Calculations on Al2PAs [Pmn21] with SCAN (remark: doubtful: it includes the strain energy of another functional's geometry) yield a formation energy of -0.7 eV per atom.
Calculations on ordered Cd$_{0.25}$Hg$_{0.25}$Mg$_{0.125}$Zn$_{0.375}$Se [Cm] with PET-MAD-S 1.6 (machine-learned potential) yield a formation energy of -0.8 eV per atom.
Calculations on InGaB6N4P4 [Cm] with PET-OMAD-S (machine-learned potential) yield a formation energy of -0.2 eV per atom.
With GGA-PBEsol, we obtain for NiPtGeSi [Pm] (remark: doubtful: it includes the strain energy of another functional's geometry) a formation energy of -0.5 eV per atom.
With r2SCAN meta-GGA, we obtain for ordered Sc$_{0.625}$Al$_{0.25}$In$_{0.125}$N [Cmm2] (remark: doubtful: it includes the strain energy of another functional's geometry) a formation energy of -1.6 eV per atom.
Calculations on a 2D sheet of SnPt$_2$Se$_6$ with GGA-PBEsol yield a formation energy of -0.4 eV per atom.
Calculations on Ga$_2$AlAs$_2$Sb [I-4m2] with PET-OMat-S+D3(BJ) (machine-learned potential) yield a formation energy of -0.2 eV per atom.
Calculations on Tl2SnCl6 [Fm-3m] with GGA-PBEsol yield a formation energy of -1.1 eV per atom.
With GGA-PBE, we obtain for ordered Ga$_{0.5}$In$_{1.5}$O$_3$ [Pm] (remark: doubtful: it includes the strain energy of another functional's geometry) a formation energy of -1.5 eV per atom.
With MACE-MPA-0+D3(BJ) (machine-learned potential), we obtain for Mg$_3$SSe$_2$ [P3m1] a formation energy of -1.3 eV per atom.
Calculations on SrLi3 [Fm-3m] with GGA-PBEsol yield a formation energy of 0.1 eV per atom.
With DFT-LDA, we obtain for MnCoS$_2$ [R-3m] (remark: doubtful: it includes the strain energy of another functional's geometry) a formation energy of -0.2 eV per atom.
Calculations on FeCoN [Pmn2$_1$] with GGA-PBE yield a formation energy of 0.1 eV per atom.
With GGA-PBE, we obtain for HfMoP [P-62m] a formation energy of -1.0 eV per atom.
With MS2, we obtain for Fe2P-type Pt2Ge [P-62m] (remark: doubtful: it includes the strain energy of another functional's geometry) a formation energy of -0.4 eV per atom.
Calculations on Co$_2$Ni$_4$P$_3$ [Amm2] with LAK (remark: doubtful: it includes the strain energy of another functional's geometry) yield a formation energy of -0.4 eV per atom.